First-principles data

r2SCAN meta-GGA predicts that TiSiC2 (P63mc, no. 186) (-0.75% [11-20] uniaxial strain) (remark: doubtful) has an average electron effective mass of 0.68 m_0.